A Ga atom (neighbours O at 1.83, 1.84 and 1.86 Å; H at 1.63 Å; nearest metal Zn at 3.10 Å; 1.63 Å from the defect) at an O vacancy holding one H (charge -1; as H on metal; the missing O was bonded to 1 In, 1 Ga and 1 Zn; nearest metals Zn at 1.6 Å, Ga at 2.1 Å, In at 2.7 Å, In at 3.6 Å and In at 3.7 Å) in a-InGaZnO4 (low density, 5.24 g/cc) was studied in r²SCAN (remark: not checked against measurements; a learned potential made the glass; metals trap two of the electrons, and in HSE06 such forms are almost never as stable as charge +1; includes a lasting rearrangement of the glass; without the cell's charged background, about 0.2 eV higher per unit of positive charge; with the core hole its sign may differ), where its Ga 1s binding energy shift in the initial-state approximation, relative to the Ga mean in the pristine film equals 0.76 eV and its Ga 1s binding energy shift in the initial-state approximation, relative to the same atom without the defect equals 0.47 eV.